Computed values

the ilmenite lithium metaniobate (0001) surface (film thickness 18.9 Å) was studied in optB88-vdW, where its ionization energy equals 6.98 eV.
Within rSCAN, a sheet of BN (Fmm2) (3 layers) is found to have a calculated band gap of 4.34 eV. Measurements on BN (hexagonal, P63/mmc) find a band gap of 5.9 eV (monolayer, 298 K, approximate value).
the MoW2Si6 (001) surface (C222) (film thickness 19.9 Å) was studied in WC, where its workfunction equals 4.34 eV.
Within DFT-r2SCAN, a neutral Zr vacancy defect (VZr) in ordered Hf0.5Zr0.5NI (R3m) (supercell of 24 atoms) (remark: doubtful: the moment doesn't fit the electron count, so bands are partly filled on this k-mesh) is found to have a net magnetic moment of the simulation cell (spin only) of 1.26 μB and a maximum atom-resolved spin moment of 0.488 μB.
the ZnSnMg2O4 (110) surface (I4mm) (film thickness 4.3 Å) was studied in DFT-PBEsol, where its electron affinity equals 2.77 eV.
The (100) surface of LaSiGeTaO8 (I-4m2) (10.4 Å film) was studied in DFT-r2SCAN, where its electron affinity equals 4.10 eV.
Within DFT-PBE, a C-on-N substitution (CN) (next to 3 Al and 3 Y) in AlInYN3 (P3m1) (1-in-12 replacement) is found to have a substitutional energy of 3.44 eV.
Within DFT-PBE, a (110) film of InP (about 8 Å thick, with N for the outermost P) is found to have an electron affinity of 4.54 eV.
Within DFT-r2SCAN, ordered Ta0.75Nb0.25C (C2/m) is found to have a near-Fermi-level density of states (DOS, window half-width ≈ 0.2 eV) of 0.327 states/eV per atom.
Within SevenNet-l3i5 (machine-learned potential), a B-on-Si substitution (BSi) in ordered TiPtGe0.5Si0.5 (R3m) (1-in-4 replacement) is found to have a substitutional energy of 2.41 eV.
Within DFT-PBE, the (11-20) surface of Sc2V (P-6m2) (9.4 Å film) (remark: doubtful: it includes the strain energy of another functional's geometry) is found to have a surface energy γ of 1.53 J/m^2.
Within rev-vdW-DF2, a free-standing 2D crystal of BiSb5Te9 (Cm) (number of layers: 2) is found to have an electron effective mass m* of 0.08 m₀.